- GeSiTaTi (space group Pmmm, #47), -2% (010) biaxial strain: MACE-MPA-0 (machine-learned potential) energy relative to the unstrained cell 16.19 meV/atom, mean in-plane stress, positive in tension -8.539 GPa
- Ba2ZrPbO6 (space group P4/mmm), +1% biaxial strain in the (110) plane: PET-OMat-S (machine-learned potential) energy relative to the unstrained cell 2.455 meV/atom, mean in-plane stress, positive in tension 2.453 GPa
- D022 Al3Ti, +3% (001) biaxial strain: MACE-MPA-0 (machine-learned potential) energy relative to the unstrained cell 21.90 meV/atom, mean in-plane stress, positive in tension 6.978 GPa
- wurtzite GaN (space group P63mc), -2% uniaxial strain along [1-100]: PET-OMat-S (machine-learned potential) energy relative to the unstrained cell 4.421 meV/atom, uniaxial stress, positive in tension -5.913 GPa
- Al2CS (space group R-3m), +1% uniaxial strain along [1-100]: SevenNet-l3i5 (machine-learned potential) energy relative to the unstrained cell 0.770 meV/atom, uniaxial stress, positive in tension 1.990 GPa
- CFe6Ga2 (space group P4/mmm, #123), (100) in-plane biaxial strain of -3.6%, no out-of-plane cell relaxation: PET-OMat-S (machine-learned potential) energy relative to the unstrained cell 35.74 meV/atom, mean in-plane stress, positive in tension -12.57 GPa
- SiO2 (space group I4/mmm), -2% uniaxial strain along [100]: r2SCAN energy relative to the unstrained cell 0.111 meV/atom, uniaxial stress, positive in tension -0.128 GPa
- Ge3Si (space group P-4m2, #115), -1% (100) biaxial strain: GFN1-xTB (tight binding) energy relative to the unstrained cell 2.057 meV/atom, mean in-plane stress, positive in tension -1.383 GPa
- HgZnSSe (space group R3m), -2.4% uniaxial strain along [0001]: PBEsol energy relative to the unstrained cell 3.629 meV/atom, uniaxial stress, positive in tension -1.935 GPa
- ZrMo5N6 (space group C2/m), +1% biaxial strain in the (010) plane: PET-OMAD-S (machine-learned potential) energy relative to the unstrained cell 3.894 meV/atom, mean in-plane stress, positive in tension 6.019 GPa
- Si4Sn (space group R3m, #160), +0.75% (0001) biaxial strain: PBEsol energy relative to the unstrained cell 1.249 meV/atom, mean in-plane stress, positive in tension 1.196 GPa
- GaPO4 (space group I-4), +1.2% uniaxial strain along [110]: r2SCAN energy relative to the unstrained cell 0.094 meV/atom, uniaxial stress, positive in tension 0.453 GPa
- 2H-S2Sn, -2.4% (0001) biaxial strain: PET-OMat-S+D3(BJ) (machine-learned potential) energy relative to the unstrained cell 13.76 meV/atom, mean in-plane stress, positive in tension -3.948 GPa
- As7Ga8P (space group P3m1, #156), -0.8% (0001) biaxial strain: GFN1-xTB (tight binding) energy relative to the unstrained cell 1.257 meV/atom, mean in-plane stress, positive in tension -1.056 GPa
- AlAsGaSb (space group R3m, #160), (0001) in-plane biaxial strain of +3%, no out-of-plane cell relaxation: PBE (remark: doubtful: it includes the strain energy of another functional's geometry) energy relative to the unstrained cell -1.130 meV/atom
- beta-N4Si3, shear strain of +6.75% between the [0001] and [11-20] directions: RPBE energy relative to the unstrained cell 15.07 meV/atom, shear stress 6.596 GPa
- SrHfCu10 (space group P6/mmm), -1.5% biaxial strain in the (10-10) plane: LDA energy relative to the unstrained cell 4.255 meV/atom, mean in-plane stress, positive in tension -3.760 GPa
- NbS2Se2Ta, 2D sheet, biaxial strain ε∥ = +0.8%: PET-MAD-S 1.6 (machine-learned potential) energy relative to the unstrained cell 0.998 meV/atom, mean in-plane stress, positive in tension 0.585 N/m
- hexagonal Si2W (space group P6222, #180), -3.6% (0001) biaxial strain: optB88-vdW energy relative to the unstrained cell 48.14 meV/atom, mean in-plane stress, positive in tension -16.85 GPa
- Cu4Ni (space group C2/m, #12), +1% (100) biaxial strain: PET-MAD-S 1.6 (machine-learned potential) energy relative to the unstrained cell 1.571 meV/atom, mean in-plane stress, positive in tension 2.251 GPa
- Ge2NiPd (space group Pmc21, #26), -4.5% (001) biaxial strain: PET-MAD-S 1.6 (machine-learned potential) energy relative to the unstrained cell 28.98 meV/atom, mean in-plane stress, positive in tension -7.302 GPa
- PtSi4 (space group P4/nbm, #125), uniaxial ε_[100] = -4.5%, ε⊥ = 0: MACE-MPA-0 (machine-learned potential) energy relative to the unstrained cell 24.77 meV/atom, uniaxial stress, positive in tension -11.87 GPa
- Cd2SnGeO6 (space group R3), +0.8% biaxial strain in the (0001) plane: PBE energy relative to the unstrained cell 1.400 meV/atom, mean in-plane stress, positive in tension 2.399 GPa
- C5Si4Sn (space group Imm2, #44), -4.5% (001) biaxial strain: GFN1-xTB (tight binding) energy relative to the unstrained cell 52.44 meV/atom, mean in-plane stress, positive in tension -16.80 GPa